Simulation summary

Pu2Rh3Ga [R-3m] | r²SCAN | N(E_F) with SOC: 1.20 per eV per atom
intermetallic MgPdPt [P6₃/mmc] | r²SCAN | N(E_F) with SOC: 0.62 per eV per atom
FePt2 [P-62m] | r²SCAN | N(E_F) with SOC: 0.59 per eV per atom | spin-orbit-corrected cohesive energy E_coh: 5.21 eV per atom
CaRhIr2Al4 [R-3m] | r²SCAN | N(E_F) with SOC: 0.13 per eV per atom | spin-orbit-corrected cohesive energy E_coh: 5.18 eV per atom
Ba3CaPt [P41] | r²SCAN | N(E_F) with SOC: 0.80 per eV per atom
intermetallic Sc₂Pt₂Al [Immm] | r²SCAN | N(E_F) with SOC: 0.52 per eV per atom | spin-orbit-corrected cohesive energy E_coh: 5.58 eV per atom
Ba₂SnSb₂ (barium tin antimonide) [Immm] | r²SCAN+rVV10 | N(E_F) with SOC: 0.41 per eV per atom
intermetallic Cu₅Au₆Zn [Immm] | r²SCAN | N(E_F) with SOC: 0.29 per eV per atom
La2MgBi [P4/mmm] | r²SCAN+rVV10 | N(E_F) with SOC: 0.22 per eV per atom
intermetallic Sc₄Au₅In [P4/mmm] | r²SCAN | N(E_F) with SOC: 0.51 per eV per atom
intermetallic Pd₆Au₅Al [Cmmm] | r²SCAN | N(E_F) with SOC: 0.30 per eV per atom
BaPdScTe3 [P21/m] | r²SCAN+rVV10 | N(E_F) with SOC: 0.31 per eV per atom
intermetallic CuAgAuZn₂ [Cmcm] | r²SCAN | N(E_F) with SOC: 0.25 per eV per atom
Pt2InAl [P63/mmc] | r²SCAN | N(E_F) with SOC: 0.26 per eV per atom
Y₆Sb₂AsTe₃ [C2/m] | r²SCAN+rVV10 | N(E_F) with SOC: 0.34 per eV per atom
intermetallic Ni₃Pt₄Sn [I4/mmm] | r²SCAN | N(E_F) with SOC: 0.85 per eV per atom